K2CdSnI6 in R3, -1% biaxial strain in the (0001) plane by r²SCAN => hole conductivity effective mass (directional harmonic mean) 0.735 m_e, E_strained − E_unstrained 0.797 meV/atom, average in-plane stress (tensile positive) -0.275 GPa